Q: What does r2SCAN shifted to the HSE06 gap give for Zn2PbSrO2S2 [P3m1, no. 156]?
A: The photon energy at which the direct absorption coefficient reaches 1 μm⁻¹ is 3.39 eV, the calculated blueshift of the absorption onset from the bandgap is 0.07 eV, the photon energy at which the direct absorption coefficient reaches 10 μm⁻¹ is 4.09 eV, the direct absorption coefficient at 589 nm is 0.00 per μm and the ideal PCE at 0.5 μm absorber thickness (direct transitions only) is 1.7 %.

Task: estimate the r2SCAN shifted to the HSE06 gap result for Pb2TiF8 [C2/m].
Answer: photon energy at which the direct absorption coefficient reaches 1 μm⁻¹ 4.66 eV, calculated blueshift of the absorption onset from the bandgap 0.01 eV, photon energy at which the direct absorption coefficient reaches 10 μm⁻¹ 4.88 eV, direct absorption coefficient at 589 nm 0.00 per μm and ideal PCE at 0.5 μm absorber thickness (direct transitions only) 0.0 %

Q: What does r2SCAN+rVV10 shifted to the HSE06 gap give for CaPaCl6 [C2/m]?
A: The photon energy at which the direct absorption coefficient reaches 1 μm⁻¹ is 4.55 eV, the calculated blueshift of the absorption onset from the bandgap is 1.28 eV, the photon energy at which the direct absorption coefficient reaches 10 μm⁻¹ is 6.43 eV, the direct absorption coefficient at 589 nm is 0.00 per μm and the ideal PCE at 0.5 μm absorber thickness (direct transitions only) is 0.3 %.

Q: What does r2SCAN shifted to the HSE06 gap give for TlSc3B4O12 [R32, no. 155]?
A: The photon energy at which the direct absorption coefficient reaches 1 μm⁻¹ is 3.13 eV, the calculated blueshift of the absorption onset from the bandgap is 0.31 eV, the photon energy at which the direct absorption coefficient reaches 10 μm⁻¹ is 3.84 eV, the direct absorption coefficient at 589 nm is 0.00 per μm and the ideal PCE at 0.5 μm absorber thickness (direct transitions only) is 3.7 %.